DFT results

r2SCAN+rVV10 run on H2O2 on clean Cu2O(111), coverage 0.81 per nm², intact (remark: at best metastable, as a reacted form is lower in r2SCAN+rVV10) finished: shortest bond from adsorbate O to surface Cu = 1.91 Å, shortest hydrogen bond (O-H···O, from the adsorbate's H to the acceptor) = 1.74 Å, largest change in O-H bond length on adsorption = 0.031 Å, largest change in O-O bond length on adsorption = 0.021 Å